optB86b-vdW predicts that HfSSe(S-Hf-Se)/HfS<sub>2</sub> in AbC CbA stacking, HfSSe on top and its atoms listed from the bottom (stacking written from the bottom layer up, anion sites capitalized, lattice mismatch fully accommodated by strain) (remark: not checked against measurements; sensitive to the choice of valence shells) has a ΔE vs. AbC AcB stacking of 59.94 meV per unit cell and a vertical distance between the nearest atomic planes of adjacent layers of 3.492 Å.